crystal; case; method; remark; Au 4f7/2 binding energy (referenced to the Fermi level, calibrated to one measured line) [eV]; Au 4f7/2 core-level shift with respect to the substrate line [eV]
clean Au(111); "surface Au atom (bonded to 9 Au, and to Mo of the adsorbate; 0.1 Å above the adsorbate-free surface's top heavy atom) beside the adsorbed product of the step MoO2Cl2 → MoO2Cl* + Cl*, surface concentration Γ = 0.86 nm⁻²"; PBEsol ΔSCF on r²SCAN+rVV10 geometries; "its lab check passed, but had no case like this; the real surface's full reconstruction is left out; the product may have lower forms"; 83.97; 0.03